First-principles data

## PdZn₃ (No. 139), neutral Pd vacancy, 36 atoms/cell
r²SCAN results
density of electronic states g(E) within roughly 0.4 eV on either side of the Fermi level: 0.234 states/eV per atom

## Y₃ScO₆ (No. 148), Mo replacing Y, 1 of 12 replaced
r²SCAN results
total spin magnetic moment of the cell: 3 μ_B

## Bi₃Se₄ (No. 166), Sn replacing Bi (site 2 of 2), 1 of 12 replaced
HSE06+D3(BJ) results
substitution energy: -0.6 eV

## AgIn (No. 191)
r²SCAN results
cell volume per atom: 23 Å³ per atom

## Zr₄InGeN₂ (No. 187), (11-20) surface, slab thickness = 4.9 Å
GGA-PBEsol results
vacuum work function: 3.3 eV

## RbNbCl₆ (No. 166)
OFR2 results
calculated energy gap: 2.2 eV

## Hf4Nb2C3N3 (P2/m), neutral Hf vacancy (site 1 of 2), 24-atom cell, from the pure elements
HSE results
remark: doubtful: it includes the strain energy of another functional's geometry
E_f: 5.3 eV

## nickel monosilicide (NiSi) (No. 59)
PBEsol+DMFT results
largest local d moment surviving at long times in the paramagnet: 0.023 μ_B
instantaneous d-shell moment (maximum over sites): 0.969 μ_B
quasiparticle mass renormalisation: 1.114